Compound  Symmetry  Method  Remark  Formation energy referenced to the R3̄m phases of Cd₂HgO₃ and Zn₂HgO₃ [meV per atom]
ZnCd₃Hg₂O₆  Cm  r2SCAN  doubtful: the cell and its end members may not have kept one structure  20.25